Simulation summary

## Mg3HgPo4 in Pmn21
r2SCAN+rVV10 results
volume per atom: 36.8 Å^3/atom

## CsTl3Sn4S6 in R3, (0001) surface
r2SCAN+rVV10 results
specific surface energy: 0.30 J/m²

## Ba₄Bi₃HgO₁₂ in No. 148
r2SCAN+rVV10 results
spectral width of the transparent region above the lowest plasmon frequency: 0.59 eV
width of the photon-energy range with indefinite permittivity: 0.52 eV
chroma C*: 3
CIE 1976 lightness (L*): 49
redness (a*): 3
b* value: 0.0

## RbBeP in No. 194
r2SCAN+rVV10 results
formation energy from the elements: -0.52 eV/atom